DFT results

At the r²SCAN+DMFT at 600 K with a fixed double counting level, V$_{2}$Co$_{3}$Sn$_{2}$ (space group No. 139) (remark: with mostly assumed scattering) shows a paramagnetic DMFT electronic thermal conductivity at 600 K of 16.7 W/m·K.
According to r²SCAN+DMFT at 600 K with a fixed double counting, HfMnB$_{4}$ (space group No. 65) (remark: with mostly assumed scattering) has a paramagnetic DMFT electronic thermal conductivity at 600 K of 27.2 W/m·K.
According to r²SCAN+DMFT at 600 K with a fixed double counting, CoTe (space group No. 129) (double counting: fixed, bands: r2scan, kelvin: 600) (remark: with mostly assumed scattering) has a paramagnetic DMFT electronic thermal conductivity at 600 K of 20.0 W/m·K.
According to r²SCAN+DMFT at 600 K with a fixed double counting, Na$_{2}$Ni$_{2}$Co$_{3}$AlO$_{12}$ (space group No. 12) (double counting: fixed, bands: r2scan, kelvin: 600) (remark: with mostly assumed scattering) has a paramagnetic DMFT electronic thermal conductivity at 600 K of 1.3 W/m·K.